zinc-blende BP in F-43m, interstitial Na, charge +1, no free-carrier scattering, 1e20 defects/cm³ / PBEsol (partly with r2SCAN force constants) + T-matrix and Boltzmann transport (remark: the same calculation in r2SCAN missed its lab check on dopants that give free carriers) / lattice thermal conductivity at 300 K with a boundary scattering length of 20 nm: 24.8 W/m·K / lattice thermal conductivity at 300 K with a boundary scattering length of 100 nm: 56.9 W/m·K / lattice thermal conductivity at 300 K with a boundary scattering length of 1000 nm: 125 W/m·K
wurtzite ZnO in P6₃mc, N incorporated on the O sublattice, charge 0, spin 1/2, about Cs symmetry, nucleus: Zn with 3 O at 1.95 to 1.99 Å and 1 N at 1.98 Å, 1.98 Å from the atom with the most spin, mean of 2 alike / PBEsol on HSE06 geometries (remark: its structure isn't quite that of the measured centre) / ⁶⁷Zn quadrupolar coupling constant C_Q: 6.43 MHz / N↑ − N↓ in the atom's Voronoi cell: 0.041 electrons
methylated a-SiO₂ slab modeling SiOCH, bearing 2.8 Si-CH₃ groups and 1.4 OH groups per nm², dicarbonyl(cyclopentadienyl)(ethyl)ruthenium adsorbed on a full inhibitor layer of bis(dimethylamino)dimethylsilane (bound by SiMe2(NMe2)2 + H* → SiC4H12N* + C2H7N; 0.7 per nm²), at a gas pressure of 10 Pa, in a 1.45 nm² simulation cell / transition-state theory on HSE06-D3(BJ)//r2SCAN+rVV10 (remark: not checked against measurements; one patch of a glass that a learned potential made; the slab may have a lower form; with estimated vibrations) / log10 of the equilibrium fractional coverage of the molecular (non-dissociated) precursor state at 250 °C, ignoring its reactions: -7.9
B2H6 adsorbed on Si(100)-(2×1), with one NH2 and one H on each dimer, and every NH2 on the same side of the row, coverage 0.85 per nm², intact / r2SCAN+rVV10 / surface deformation energy: 0.01 eV / deformation energy of the adsorbate: 0.01 eV / interaction term of the adsorption energy, with adsorbate and surface in their deformed geometries: -0.25 eV / E_ads,nl (nonlocal dispersion part of the adsorption energy): -0.12 eV
Al(C5H5)(N(CH₃)₂)2* decomposition to Al(N(CH₃)₂)2* and C5H5* on the Al/Co-terminated CoAl(110) slab / harmonic transition-state theory on rev-vdW-DF2 (remark: this method missed its lab check on barriers) / log10(k_rev/s⁻¹) at 300 °C, per site at unit coverages: 8.3 / log10 of the reaction probability per incident gas molecule at 300 °C: 0.0
Ru(0001) with its terrace covered by 1.0 Cl per nm², etch step *Ru + *Cl → RuCl(g) (the Ru is an adatom, and takes Cl from the terrace), cell area 1.01 nm² / RPBE//r2SCAN+rVV10 (remark: not checked against measurements; the open-shell product is less sure) / reaction energy to the separated products: 4.42 eV / energy to desorb the gaseous product from its lowest-energy adsorbed form found: 4.76 eV
pristine C54 TiSi₂(001), surface Ti atom (bonded to 8 Si, and to C of the adsorbate; level with the adsorbate-free surface's top heavy atom) beside reacted SiMe3Cl (split into C3H9Si (on Si and Ti) and Cl (on Ti)), adsorbate coverage of 0.64 per nm² / r2SCAN+rVV10 (remark: the thin slab distorts; the surface is metastable, as it has a lower form; other products may be lower) / shortest Ti–Si bond length: 2.58 Å / maximum Ti–Si bond length: 2.96 Å / r(Ti_surf–C_ads): 2.65 Å
Cu_Mo defect 3.1 Å beneath the Si-terminated surface of tetragonal MoSi₂(112) / RPBE on rescaled rev-vdW-DF2 geometries (remark: the same calculation in rev-vdW-DF2 missed its lab check on pure metals) / reaction energy ΔE for host + Cu(s) → Cu-substituted host + Mo(s): 2.35 eV / energy change on moving the impurity to this site from an equivalent site 5.0 Å below the surface: -0.49 eV